Computed values

Formula; Space group; System; Theory; Remark; Result
hafnium zirconium germanide HfZrGe2; Pmc21, No. 26; (010) surface plane, 10.7 Å film; DFT (PBEsol); -; surface energy 2.31 J/m²
CaPtGeSi2; I4mm, No. 107; -; MACE-MPA-0 (machine-learned potential); -; "shear modulus (Hill average) 30.02 GPa; Young's modulus (Hill average) 81.53 GPa; elastic constant C11 137.9 GPa; elastic constant C12 55.25 GPa; elastic constant C13 80.20 GPa; elastic constant C33 165.9 GPa"
Zr5AlSn3; P63/mcm; neutral Sn interstitial, 36-atom cell; HISS; -; density of states within about 0.4 eV of the Fermi level 0.434 states/eV per atom
palladium zirconium antimonide PdZrSb2; P4/nmm, No. 129; (100) surface plane, 4.2 Å film; DFT (r2SCAN); -; surface energy 0.71 J/m²
CaBiS2Br (010) surface; C2/m, No. 12; 8.0 Å film; hybrid DFT (HSE06); -; ionization potential 6.34 eV
CuAl8 intermetallic; -; (100) slab, about 8 Å thick ({110} on the underlying cubic axes), with Ti for the outermost Al; DFT (PBEsol); -; "mean distance to the nearest neighbour 2.577 Å; height between the outermost atoms 6.929 Å; distance from a replaced site to the nearest atom of the rest of the film 2.653 Å"
hafnium zirconium titanium nitride HfZrTi2N4; P4mm, No. 99; Pb incorporated on the Ti sublattice (Pb_{Ti}) (site 2 of 2), 1 in 8; TM; doubtful: it includes the strain energy of another functional's geometry; substitution energy 7.32 eV
strontium silver sulfide SrAg2S2; Fddd, No. 70; La incorporated on the Sr sublattice (La_{Sr}), 1 in 6; DFT (PBEsol); -; substitution energy 0.19 eV
La5CoAu2 intermetallic; Pbam, No. 55; -; DFT (PBEsol); -; bulk modulus 54 GPa
C15 TaV2; Fd-3m; -; WC; -; density of states within about 0.4 eV of the Fermi level 1.370 states/eV per atom
ScZn2Ge; P4/mmm; neutral Sc-on-Ge antisite, 32-atom cell; DFT (PBEsol); -; density of states within about 0.4 eV of the Fermi level 0.433 states/eV per atom
Fe4CoPd2Ni intermetallic; P4mm, No. 99; -; PET-OMat-S (machine-learned potential); -; lowest optical phonon at the zone centre (negative if imaginary) 73.18 cm⁻¹
Zr3In2Al intermetallic; P4/mmm, No. 123; -; PET-OMAD-S (machine-learned potential); -; volume 20.4 Å³ per atom
BaS6; C2/c; -; DFT (r2SCAN); -; "lattice constant a 10.32 Å; lattice constant b 8.451 Å; lattice constant c 9.344 Å; density 2.816 g/cm³; mean distance to the nearest neighbour 2.193 Å; β of the conventional cell 107.4 °"
calcium copper fluoride Ca2CuF8; C2/m, No. 12; (100) surface plane, 13.3 Å film; DFT (r2SCAN); -; surface energy 0.58 J/m²
Ta2Fe7NiRh2; Pm; far pair; DFT (PBEsol); -; "density of states within about 0.4 eV of the Fermi level 1.047 states/eV per atom; spin polarisation near the Fermi level -4.90 %; net spin moment of the cell 23.85 μB; largest spin moment on one atom 1.811 μB; interaction energy of the pair (negative for attraction) 0.029 eV"
B3P2As; P3m1, No. 156; neutral vacant As site (Vac_{As}), 24-atom cell, from the pure elements; LAK; doubtful: it includes the strain energy of another functional's geometry; formation energy 4.88 eV
YSc2Al; P4/mmm; neutral Al-on-Sc antisite, 32-atom cell; BEEF-vdW; -; density of states within about 0.4 eV of the Fermi level 1.181 states/eV per atom
francium arsenide Fr3As; P63/mmc, No. 194; (0001) surface plane, 17.0 Å film; DFT (PBEsol); doubtful; work function 1.74 eV
barium palladium nitride Ba6PdN; C2/m, No. 12; Pb incorporated on the Pd sublattice (Pb_{Pd}), 16.7% Pb; DFT (PBEsol); -; density of states within about 0.4 eV of the Fermi level 1.076 states/eV per atom
hafnium zirconium niobium nitride HfZrNb2N4; P3m1, No. 156; Bi incorporated on the Nb sublattice (Bi_{Nb}) (site 1 of 2), 1 in 8; r²SCAN+SOC; doubtful: it includes the strain energy of another functional's geometry; substitution energy 6.92 eV
Fe13InGa2 intermetallic; Amm2, No. 38; -; DFT (r2SCAN); -; formation energy -0.01 eV per atom
Rh2AgGa2 intermetallic; P4/mbm, No. 127; neutral vacant Ag site (Vac_{Ag}), 30-atom cell, from the pure elements; hybrid DFT (HSE06); doubtful: it includes the strain energy of another functional's geometry; formation energy 0.35 eV
Fr2NiCl6; Fm-3m; (110) surface, 14.5 Å film; HISS+SOC; doubtful: it includes the strain energy of another functional's geometry; surface energy 0.10 J/m²